We ran DFT (LDA) on neutral interstitial Si in ZrNbSi₂As₂ [P4mm] (24-atom host supercell, chemical potentials taken from the elemental phases) (remark: doubtful: it includes the strain energy of another functional's geometry) and found that its defect formation energy is 2.27 eV.